Calculated properties

ScZr2In3 (Cmmm), Lu substituting for Sc, 1 in 6; r2SCAN; density of states within about 0.4 eV of the Fermi energy: 0.732 states/eV per atom
Al4RhLa2Ge2 (C2/m), neutral La antisite on the Al site, periodic cell with 36 atoms; PBEsol; density of states within about 0.4 eV of the Fermi energy: 0.432 states/eV per atom
MnAl (Pm-3m); r2SCAN; density of states within about 0.4 eV of the Fermi energy: 0.508 states/eV per atom; degree of spin polarisation around EF: -39.35 %; maximum site-projected spin moment: 3.377 μ_B; vs experiment: MnAl (τ, P4/mmm): ordered moment 1.94 μB (for Mn)
Mo3Ti5C2N2 (C2), neutral missing N atom, periodic cell with 36 atoms; r2SCAN; density of states within about 0.4 eV of the Fermi energy: 0.623 states/eV per atom
Bi4Ag3MgSr2 (P-4m2), neutral interstitial Mg, periodic cell with 30 atoms; r2SCAN; density of states within about 0.4 eV of the Fermi energy: 0.281 states/eV per atom
GeSi12C3 (P1), neutral Si vacancy (site 9 of 12), 32-atom cell; r2SCAN+SOC; density of states within about 0.4 eV of the Fermi energy: 0.161 states/eV per atom
SnZnPdIr (I-4m2), neutral missing Sn atom, periodic cell with 32 atoms; PBEsol; density of states within about 0.4 eV of the Fermi energy: 0.305 states/eV per atom
NiRhF6 (R-3); PBEsol; density of states within about 0.4 eV of the Fermi energy: 0.729 states/eV per atom; degree of spin polarisation around EF: -39.62 %; maximum site-projected spin moment: 1.744 μ_B